Benchmark for SmFeSi (P4/nmm)

Net moment: experiment: 0.1 μB (saturation moment per atom, PbFCl type) | calculated: DFT (PBEsol) 1.975 μB/atom; PBEsol+U 2.026 μB/atom
Lattice constant a: experiment: 4.031 Å (PbFCl type) | calculated: DFT (PBEsol) 4.014 Å
Lattice constant c: experiment: 6.82 Å (PbFCl type) | calculated: DFT (PBEsol) 6.672 Å